We ran r2SCAN+rVV10 with HSE06 band edges on C on Te's site in 2H-MoTe2 in P63/mmc (remark: a further charge may be stable) and found that its maximum stable charge state, q<sub>max</sub> is 0.00 e and its lowest stable charge state q is -1 e.

We ran r2SCAN with HSE06 band edges on the point defect As<sub>O</sub> in tausonite (SrTiO<sub>3</sub>) (remark: a further charge may be stable; this method missed its lab check) and found that its maximum stable charge state, q<sub>max</sub> is 5 e and its lowest stable charge state q is -1 e.

When O substitutional at the Sn site of freestanding single-layer SnO is calculated with dielectric-dependent range-separated hybrid r2SCAN, the highest thermodynamically stable charge state is 1 e and the minimum stable defect charge q<sub>min</sub> is -2 e.

We ran r2SCAN+rVV10 with HSE06 band edges on the point defect F<sub>P</sub> in ordered InAs<sub>0.25</sub>P<sub>0.75</sub> in P-43m (ordered alloy) and found that its maximum stable charge state, q<sub>max</sub> is 2 e and its lowest stable charge state q is 0.00 e.

We ran HSE06 on the point defect Ta<sub>Y</sub> in YAG (Y<sub>3</sub>Al<sub>5</sub>O<sub>12</sub>) in Ia-3d and found that its maximum stable charge state, q<sub>max</sub> is 2 e.

We ran DD-RSH-CAM on S on N's site in YAl3N4 in Cm (an ordered alloy, on the 2a site with 4 Al neighbours at a mean 2.02 Å) (remark: this method missed its lab check) and found that its maximum stable charge state, q<sub>max</sub> is 1 e and its lowest stable charge state q is 0.00 e.

We ran DD-RSH-CAM on the point defect Y<sub>Ta</sub> in ferroelectric LiTaO<sub>3</sub> in R3c (remark: a further charge may be stable) and found that its maximum stable charge state, q<sub>max</sub> is 4 e and its lowest stable charge state q is -2 e.

We ran DD-RSH-CAM on the point defect Sn<sub>Ti</sub> in anatase TiO<sub>2</sub> (remark: the carriers may be the host's own; a charge may not be stable) and found that its maximum stable charge state, q<sub>max</sub> is 2 e.

When the point defect Mg<sub>Cu</sub> in cuprite (Cu<sub>2</sub>O) is calculated with r2SCAN with HSE06 band edges (remark: a further charge may be stable; this method missed its lab check), the maximum stable charge state, q<sub>max</sub> is 1 e and the lowest stable charge state q is 0.00 e.

We ran r2SCAN with HSE06 band edges on the point defect F<sub>O</sub> in B4 ZnO (remark: a further charge may be stable; this method missed its lab check) and found that its maximum stable charge state, q<sub>max</sub> is 1 e and its lowest stable charge state q is 0.00 e.

We ran r2SCAN with HSE06 band edges on the point defect Cl<sub>i</sub> in tetragonal rutile SnO<sub>2</sub> (remark: a lower state may be missing; a further charge may be stable) and found that its maximum stable charge state, q<sub>max</sub> is 3 e and its lowest stable charge state q is -1 e.

We ran r2SCAN+rVV10 with HSE06 band edges on the point defect F<sub>i</sub> in α-GeTe in R3m (remark: a lower state may be missing; a charge may not be stable; a further charge may be stable; this method missed its lab check) and found that its maximum stable charge state, q<sub>max</sub> is 1 e and its lowest stable charge state q is -1 e.

We ran DD-RSH-CAM on Se on Si's site in diamond cubic Si in Fd-3m (remark: a further charge may be stable) and found that its maximum stable charge state, q<sub>max</sub> is 2 e and its lowest stable charge state q is 0.00 e.

When the point defect P<sub>O</sub> in monoclinic HfO<sub>2</sub> in P2<sub>1</sub>/c (4e Wyckoff site with mixed coordination by hafnium (3) and oxygen (1), ⟨d⟩ = 2.19 Å over all neighbours) is calculated with r2SCAN with HSE06 band edges (remark: a further charge may be stable; this method missed its lab check), the maximum stable charge state, q<sub>max</sub> is 5 e and the lowest stable charge state q is -1 e.

We ran r2SCAN with HSE06 band edges on the point defect Cu<sub>Ga</sub> in alpha-Ga<sub>2</sub>O<sub>3</sub> in R-3c (remark: the carriers may be the host's own; a charge may not be stable; this method missed its lab check) and found that its maximum stable charge state, q<sub>max</sub> is 2 e.

We ran r2SCAN+rVV10 with HSE06 band edges on the point defect Zn<sub>i</sub> in zinc-blende InSb (remark: a lower state may be missing; a further charge may be stable; this method missed its lab check) and found that its maximum stable charge state, q<sub>max</sub> is 2 e and its lowest stable charge state q is 0.00 e.

We ran HSE06 on the point defect Mg<sub>i</sub> in cubic GaSb (remark: a lower state may be missing; a further charge may be stable; this method missed its lab check) and found that its maximum stable charge state, q<sub>max</sub> is 2 e and its lowest stable charge state q is 0.00 e.

We ran DD-RSH-CAM on interstitial Cr in h-BN in P63/mmc (remark: a lower state may be missing; this method missed its lab check) and found that its maximum stable charge state, q<sub>max</sub> is 2 e and its lowest stable charge state q is -1 e.

We ran HSE06 on the point defect Zn<sub>i</sub> in zinc-blende BAs (remark: a lower state may be missing; a further charge may be stable; this method missed its lab check) and found that its maximum stable charge state, q<sub>max</sub> is 2 e and its lowest stable charge state q is 0.00 e.

When interstitial C in 1T-HfS2 in P-3m1 is calculated with HSE06 (remark: a lower state may be missing; a further charge may be stable; this method missed its lab check), the maximum stable charge state, q<sub>max</sub> is 4 e and the lowest stable charge state q is -2 e.

When the point defect H<sub>i</sub> in zinc-blende CdS in F-43m is calculated with r2SCAN with HSE06 band edges (remark: a charge may not be stable; a further charge may be stable), the maximum stable charge state, q<sub>max</sub> is 1 e and the lowest stable charge state q is -1 e.

We ran DD-RSH-CAM on La on Pb's site in Pb2ZrTiO6 in R3m (on the 3a site with 9 O neighbours at a mean 2.77 Å) (remark: a lower state may be missing; a further charge may be stable; this method missed its lab check) and found that its maximum stable charge state, q<sub>max</sub> is 1 e and its lowest stable charge state q is 0.00 e.

When interstitial Ag in 2H-MoS2 in P63/mmc is calculated with HSE06 (remark: a lower state may be missing; this method missed its lab check), the maximum stable charge state, q<sub>max</sub> is 1 e and the lowest stable charge state q is 0.00 e.

When the point defect C<sub>O</sub> in HfSiO<sub>4</sub> in I4<sub>1</sub>/amd is calculated with HSE06, the maximum stable charge state, q<sub>max</sub> is 6 e and the lowest stable charge state q is -2 e.

We ran DD-RSH-CAM on the point defect Al<sub>i</sub> in bixbyite Dy<sub>2</sub>O<sub>3</sub> (remark: a lower state may be missing; this method missed its lab check) and found that its maximum stable charge state, q<sub>max</sub> is 3 e and its lowest stable charge state q is -1 e.

When the point defect H<sub>O</sub> in normal spinel MgAl<sub>2</sub>O<sub>4</sub> is calculated with r2SCAN with HSE06 band edges (remark: a charge may not be stable; a further charge may be stable; this method missed its lab check), the maximum stable charge state, q<sub>max</sub> is 1 e and the lowest stable charge state q is -1 e.

We ran r2SCAN with HSE06 band edges on the point defect Mg<sub>i</sub> in monoclinic ZrO<sub>2</sub> (remark: a lower state may be missing; a further charge may be stable) and found that its maximum stable charge state, q<sub>max</sub> is 2 e and its lowest stable charge state q is 0.00 e.

When the point defect La<sub>In</sub> in ordered In<sub>0.125</sub>Al<sub>0.875</sub>N in Cm (ordered alloy) is calculated with r2SCAN with HSE06 band edges, the maximum stable charge state, q<sub>max</sub> is 1 e and the lowest stable charge state q is 0.00 e.

We ran r2SCAN with HSE06 band edges on the point defect F<sub>i</sub> in α-TeO<sub>2</sub> in P4<sub>1</sub>2<sub>1</sub>2 (remark: a lower state may be missing) and found that its maximum stable charge state, q<sub>max</sub> is 1 e and its lowest stable charge state q is -1 e.

We ran r2SCAN with HSE06 band edges on Ru on Al's site in CuAu-ordered GaAlAs2 in P-4m2 (an ordered alloy) and found that its maximum stable charge state, q<sub>max</sub> is 1 e.

We ran DD-RSH-CAM on Ru on Zn's site in ZnTe in F-43m (remark: a charge may not be stable) and found that its maximum stable charge state, q<sub>max</sub> is 2 e.

When the point defect O<sub>F</sub> in cubic CaF<sub>2</sub> is calculated with DD-RSH-CAM (remark: the carriers may be the host's own; a charge may not be stable; a further charge may be stable; this method missed its lab check), the maximum stable charge state, q<sub>max</sub> is 3 e.